Calculated properties

potassium chromium fluoride (KCr2F6) (space group #24) was studied in r2SCAN+U, where its net moment equals 0.0 μB/atom.
Within r2SCAN, barium beryllium hafnium oxide (Ba2Be2HfO6) (space group #71) is found to have a volume of 12 Å³/atom.
HoNiGe3 (space group Cmmm) was studied in r2SCAN, where its energy of formation equals -0.6 eV/atom.
Within r2SCAN+U, BaNiO2 (space group Pmmm) is found to have a largest atomic moment of 1.58 μB, a magnetisation of 0.00 T and a lead of parallel spins over the best other order of -129.9 meV per magnetic atom.
sodium lanthanum telluride (NaLaTe2) (space group #227) was studied in PBE, where its net moment equals 0.0 μB/atom.
Cs2CdI2Cl2 (space group #139) was studied in r2SCAN, where its density equals 4.22 g/cm³, its energy above competing phases equals -8 meV/atom and its cohesive energy equals 2.75 eV/atom.
Within r2SCAN, tungsten molybdenum oxide (WMoO6) (space group #99) is found to have an energy of formation of -2.2 eV/atom.
Within r2SCAN, manganese copper antimonide (MnCuSb2) (space group #164) is found to have a net moment of 0.0 μB/atom.
lithium beryllium chloride (LiBeCl3) (space group #20) was studied in r2SCAN0, where its volume equals 21 Å³/atom.
Within r2SCAN, calcium manganese bismuth telluride (Ca3Mn2Bi2Te2) (space group #166) is found to have a net moment of 0.0 μB/atom.
calcium lutetium copper sulfide (CaLuCuS3) (space group #63) was studied in DD-r2SCANH with spin-orbit coupling, where its excess of the least direct gap over the band gap by DD-r2SCANH equals 0.26 eV.
terbium osmium boride (TbOsB2) (space group #62) was studied in PBE, where its energy of formation equals -0.5 eV/atom.
Sr3Co2IrO9 (space group Cm) was studied in r2SCAN+U, where its largest atomic moment equals 1.04 μB, its magnetisation equals 0.00 T and its lead of parallel spins over the best other order equals -10 meV per magnetic atom.
thallium chloride (TlCl3) (space group #12) was studied in r2SCAN+rVV10, where its density equals 4.66 g/cm³, its energy above competing phases equals -95 meV/atom and its cohesive energy equals 2.51 eV/atom. In the lab, it shows a density of 4.7 g/cm³ (monoclinic) and a cohesive energy of 2.23 eV per atom (heats of formation).
Within r2SCAN+rVV10, Nb2CuC MAX phase is found to have an energy of formation of -0.2 eV/atom.
Within r2SCAN, CaYCdIn intermetallic (space group #216) is found to have an energy of formation of -0.5 eV/atom.
Within r2SCAN, Ba5PdGaPb intermetallic (space group #69) is found to have an energy of formation of -0.5 eV/atom.
Heusler ScPt2Al (compare: mixture) was studied in PBEsol, where its volume in PBEsol equals 15.77 Å³ per atom and its formation energy in PBEsol equals -1.114 eV per atom.
Within HSE06, HgWO4 (space group C2/c) is found to have a computed band gap of 3.9 eV.
RaCaSn intermetallic (space group #62) was studied in HSE06, where its computed band gap equals 0.6 eV.
rubidium palladium hydride (Rb3PdH3) (space group #123) was studied in r2SCAN, where its energy of formation equals -0.2 eV/atom.
Within r2SCAN, LaFe9Si4 (space group I4/mcm) is found to have a density of 6.61 g/cm³, an energy above competing phases of 25 meV/atom, a cohesive energy of 4.90 eV/atom and a states at Fermi level of 0.68 per eV per atom.
Within PBEsol, cesium neodymium ruthenium arsenide (CsNdRu4As4) (space group #123) (remark: 4f moments left out) is found to have a net moment of 0.0 μB/atom.
praseodymium cobalt boride (Pr2Co9B6) (space group #166) was studied in PBE, where its volume equals 11 Å³/atom.